{"compound": "Sc2Mg2Cu2AuZn", "space_group": "P-4m2", "method": "DFT (r2SCAN)", "imaginary dielectric function ε2 (interband only) at 0.5 eV": 102, "imaginary dielectric function ε2 (interband only) at 0.75 eV": 48, "imaginary dielectric function ε2 (interband only) at 1 eV": 27, "imaginary dielectric function ε2 (interband only) at 1.25 eV": 18, "imaginary dielectric function ε2 (interband only) at 1.5 eV": 11, "imaginary dielectric function ε2 (interband only) at 2 eV": 7.0}
{"compound": "Cu6InO8Cl", "space_group": "Fm-3m", "method": "DFT (r2SCAN)", "imaginary dielectric function ε2 (interband only) at 3 eV": 6.0, "imaginary dielectric function ε2 (interband only) at 5 eV": 1.7}
{"compound": "hexagonal Zr6SnSb2", "space_group": "P-62m", "method": "DFT (r2SCAN)", "imaginary dielectric function ε2 (interband only) at 0.5 eV": 42, "imaginary dielectric function ε2 (interband only) at 0.75 eV": 42, "imaginary dielectric function ε2 (interband only) at 1 eV": 31, "imaginary dielectric function ε2 (interband only) at 1.25 eV": 37, "imaginary dielectric function ε2 (interband only) at 1.5 eV": 40, "imaginary dielectric function ε2 (interband only) at 2 eV": 18}
{"compound": "rhombohedral Mo3Cr3Si2", "space_group": "R32", "method": "DFT (r2SCAN)", "imaginary dielectric function ε2 (interband only) at 3 eV": 25, "imaginary dielectric function ε2 (interband only) at 5 eV": 11}
{"compound": "rhombohedral BaLa2Ru", "space_group": "R3m", "method": "DFT (r2SCAN)", "imaginary dielectric function ε2 (interband only) at 0.5 eV": 48, "imaginary dielectric function ε2 (interband only) at 0.75 eV": 36, "imaginary dielectric function ε2 (interband only) at 1 eV": 26, "imaginary dielectric function ε2 (interband only) at 1.25 eV": 23, "imaginary dielectric function ε2 (interband only) at 1.5 eV": 20, "imaginary dielectric function ε2 (interband only) at 2 eV": 19}
{"compound": "orthorhombic YMo2SiC", "space_group": "Cmcm", "method": "DFT (r2SCAN)", "imaginary dielectric function ε2 (interband only) at 3 eV": 16, "imaginary dielectric function ε2 (interband only) at 5 eV": 8.9}
{"compound": "EuIr2Si2", "space_group": "I4/mmm", "method": "DFT (r2SCAN)", "imaginary dielectric function ε2 (interband only) at 3 eV": 9.0, "imaginary dielectric function ε2 (interband only) at 5 eV": 7.2}
{"compound": "Au3ZrTe4", "space_group": "P-43m", "method": "r2SCAN+rVV10", "imaginary dielectric function ε2 (interband only) at 3 eV": 8.7, "imaginary dielectric function ε2 (interband only) at 5 eV": 6.2}